Calculated properties

With rev-vdW-DF2, we obtain for an ordered monolayer of the phosphonic acid C12H11O3P (R-PO(OH)2 → RPO3H* + ½ H2, R = biphenyl-4-yl) on bare Au(111) (3.43 molecules per nm², 1 per cell) (remark: this kind of calculation missed its lab check; such tilts were far too large; without the herringbone reconstruction) an inclination of the molecular tails to the surface normal of 36 deg. With rev-vdW-DF2, we obtain for an ordered monolayer of the phosphonic acid C18H39O3P (R-PO(OH)2 → RPO3H* + H*, R = octadecyl, H* on a surface anion) on clean α-Al₂O₃(11̄02) surface (4.11 molecules per square nanometre, with 1 in the computational cell) (remark: this kind of calculation missed its lab check; such tilts were far too large) an inclination of the molecular tails to the surface normal of 46 deg.